[RPBE//r²SCAN+rVV10] Cl-covered Si(001)-2×1, strained by −1.5% in its plane, reaction GeH4(g) + Cl* → H* + GeH3Cl(g) (exchange with a surface group; the two bonds swap partners) at a surface Si atom, 2.29 nm² cell (remark: not checked against measurements): forward reaction barrier from the adsorbed state = 2.18 eV, apparent barrier referenced to separated reactants = 2.25 eV, ΔE‡_rev (adsorbed products) = 1.12 eV
[HSE06-D3(BJ)//r²SCAN+rVV10] SiO2 (amorphous, dried, strained exposed Si, 1.4 free OH/nm²), reaction SiCl4 → SiCl3* + Cl*, in-plane cell area 1.45 nm² (remark: r2SCAN+rVV10 missed its lab check on barriers; one patch of a glass that a learned potential made; the slab has a lower form): transition-state energy relative to the adsorbed state = 1.03 eV, transition-state energy referenced to the reactants at infinite separation = 0.32 eV
[ωB97M-V//r²SCAN+rVV10] otherwise H-covered GaN(0001), reaction NH3(g) + CH3* → NH2* + CH4(g) (exchange with a surface group; the molecule's H atom bonds to the surface group's C atom, and the rest of the molecule stays on the surface) at a surface Sc atom next to Ga, H on three top atoms in four, a neighbouring Ga bears H, 1.05 nm² cell (remark: not checked against measurements): forward reaction barrier from the adsorbed state = 0.62 eV, apparent barrier referenced to separated reactants = -1.43 eV, ΔE‡_rev (adsorbed products) = 1.14 eV
[RPBE//r²SCAN+rVV10] otherwise H-covered Si(001)-2×1, with its top three layers of Ge, reaction Cl* + H* → HCl(g) (recombinative desorption) at the two atoms of one dimer (Ge-Cl and Ge-H), in-plane supercell area 2.36 nm² (remark: r2SCAN+rVV10 missed its lab check on barriers): activation energy = 1.53 eV, ΔE‡_rev (adsorbed products) = 0.12 eV, overall activation energy, largest rise from any state to a later one, with desorption included = 1.53 eV
[optB88-vdW//r²SCAN+rVV10] pristine (100) surface of TiN, reaction Ru(dmbd)(CO)3 → Ru(CO)3* + dmbd* (Ru(dmbd)(CO)3 = tricarbonyl(2,3-dimethylbutadiene)ruthenium) at a full inhibitor layer of ethanol (bound by EtOH → C2H5O* + ½ H2; 6.7 per nm²), less one molecule per cell,, in-plane cell area 1.78 nm² (remark: not checked against measurements; a structure isn't fully relaxed; from a constrained structure, not a true saddle; its electronic state is in doubt): transition-state energy relative to the adsorbed state = 2.27 eV
[HSE06-D3(BJ)//r²SCAN+rVV10] H-passivated Ge(110), reaction GeCl2(g) + H* → GeHCl2* (insertion in a surface bond) at a surface Ge atom, in-plane supercell area 1.36 nm² (remark: not checked against measurements): forward reaction barrier from the adsorbed state = 1.21 eV, apparent barrier referenced to separated reactants = 0.47 eV, backward reaction barrier = 1.74 eV
[r²SCAN+rVV10] unpassivated NiO(100) surface, etch step ClF3(g) → ClF2 (on 2 Ni) + F (on 1 Ni) (ClF3 breaking its Cl-F bond), 1.38 nm² slab cell (remark: not checked against measurements; no Hubbard U; no saddle was found): energy barrier from the start of the reaction path = 0.00 eV
[rev-vdW-DF2//r²SCAN+rVV10] clean Cu(111), reaction benzotriazole → C6H4N3* + H* (by C-H scission), in-plane cell area 0.88 nm² (remark: r2SCAN+rVV10 missed its lab check on barriers): transition-state energy relative to the adsorbed state = 1.18 eV, transition-state energy referenced to the reactants at infinite separation = 0.39 eV
[rev-vdW-DF2//r²SCAN+rVV10] OH-terminated amorphous HfO2 (6.7 OH nm⁻²), reaction O-H* + Hf(OtBu)4 → O-Hf(OtBu)3* + tBuOH (Hf(OtBu)4 = tetrakis(tert-butoxo)hafnium) at a full inhibitor layer of butanethiol (bound by BuSH + OH* → C4H9S* + H2O; 3.3 per nm²), in-plane cell area 1.19 nm² (remark: not checked against measurements; a surface atom is drawn up, over an unknown barrier; an unconfirmed saddle; crowded by its periodic images; one patch of a glass that a learned potential made): transition-state energy relative to the adsorbed state = 1.78 eV
[rev-vdW-DF2//r²SCAN+rVV10] amorphous InGaZnO4 with 6.9 OH per nm², reaction O-W(NtBu)2(NMe2)* + H2O → O-W(NtBu)2(OH)* + HNMe2 (co-reactant's ligand exchange; following O-H* + W(NtBu)2(NMe2)2 → O-W(NtBu)2(NMe2)* + HNMe2; the grafted W is bonded to one O and one OH of the surface), 1.16 nm² cell (remark: r2SCAN+rVV10 missed its lab check on barriers; a higher saddle may lie on the way; one patch of a glass that a learned potential made): forward reaction barrier from the adsorbed state = 1.18 eV, apparent barrier referenced to separated reactants = 0.26 eV, ΔE‡_rev (adsorbed products) = 0.67 eV
[RPBE//r²SCAN+rVV10] hydroxylated hexagonal La2O3(0001), with 10.0 OH per nm², reaction O-H* + O-Hf(NEtMe)3* → (O)2Hf(NEtMe)2* + HNEtMe (later ligand exchange; following O-H* + Hf(NEtMe)4 → O-Hf(NEtMe)3* + HNEtMe; the grafted Hf is bonded to one O and one OH of the surface), 1.20 nm² cell (remark: r2SCAN+rVV10 missed its lab check on barriers): activation energy = 0.47 eV, ΔE‡_rev (adsorbed products) = 0.82 eV, overall activation energy, largest rise from any state to a later one, with desorption included = 0.47 eV
[rev-vdW-DF2//r²SCAN+rVV10] In2O3(111) (bixbyite, Ia-3, fluorinated surface, 3.4 F/nm²), ligand transfer F* + AlCl(CH3)2 → CH3* + AlFCl(CH3), which hands CH3 to a top In atom (originally bonded to 3 O and 3 F), 1.78 nm² slab cell (remark: r2SCAN+rVV10 missed its lab check on barriers; a higher saddle may lie on the way; the barrier may be largely the molecule's release from another site): intrinsic barrier from the adsorbed state = 1.60 eV, energy of the TS referenced to the separated reactants = -0.37 eV, barrier for the reverse step, starting from the adsorbed products = 2.25 eV, overall energy barrier, desorption included (largest energy rise from any state to any later state) = 2.58 eV
[HSE06-D3(BJ)//r²SCAN+rVV10] OH-terminated amorphous Al2O3 (7.2 OH nm⁻²), reaction C2H5O* + H2 → EtOH + H* at a full inhibitor layer of ethanol (bound by EtOH + OH* → C2H5O* + H2O; 5.4 per nm²), in-plane cell area 1.11 nm² (remark: r2SCAN+rVV10 missed its lab check on layers' densities and losses; one patch of a glass that a learned potential made; the reference surface relaxed to a lower form; the slab has a lower form): transition-state energy relative to the adsorbed state = 1.50 eV, transition-state energy referenced to the reactants at infinite separation = 1.42 eV, reaction energy to the adsorbed products, relative to the separated reactants = 1.29 eV, ΔE, separated reactants → separated products = 1.91 eV, desorption energy of the gaseous by-product = 0.62 eV
[optB88-vdW//r²SCAN+rVV10] clean Ru(0001), reaction SiMe3(NMe2) → C5H14NSi* + H* (by C-H scission; SiMe3(NMe2) = (dimethylamino)trimethylsilane), in-plane cell area 1.01 nm² (remark: r2SCAN+rVV10 missed its lab check on barriers): transition-state energy relative to the adsorbed state = 0.47 eV, transition-state energy referenced to the reactants at infinite separation = -0.69 eV
[rev-vdW-DF2//r²SCAN+rVV10] fluorinated ZnO(10-10) in the wurtzite structure, 11.9×10¹⁴ F/cm², ligand transfer F* + GaCl3 → Cl* + GaFCl2, which hands Cl to a top Zn atom (originally bonded to 4 F and 1 O), 1.34 nm² slab cell (remark: r2SCAN+rVV10 missed its lab check on barriers; a higher saddle may lie on the way; a lower path may exist; a surface atom is also pulled from its site; the barrier may be largely the molecule's release from another site; the surface is metastable, as it has a lower form): intrinsic barrier from the adsorbed state = 0.56 eV, energy of the TS referenced to the separated reactants = -0.24 eV, barrier for the reverse step, starting from the adsorbed products = 0.76 eV
[optB88-vdW//r²SCAN+rVV10] amorphous Si3N4 with 4.3 NH2 and 4.3 NH per nm², carrying the product of N-H* + Ru(C6H6)(chd) → N-Ru(C6H6)(chd·H)*, reaction Ru(C6H6)(chd·H)* + H2 → RuH(C6H6)(chd·H)* + H* (with that H on an atom that held the fragment), in-plane cell area 1.16 nm² (remark: not checked against measurements; a lower path may exist; its edge-sharing tetrahedra may be unusually reactive; one patch of a glass that a learned potential made; the precursor's own reaction is doubtful; the slab has a lower form): transition-state energy relative to the adsorbed state = 0.51 eV, transition-state energy referenced to the reactants at infinite separation = 0.34 eV, highest energy barrier from a minimum lying on the path itself = 0.81 eV